* NbZrO4F (space group Pmma, #51): HSE06 V/N 13 Å3/atom
* SnGaEu (space group P6_3/mmc, #194): r²SCAN (remark: the magnetic order is undecided) magnetic moment per atom 0.0 μ_B/atom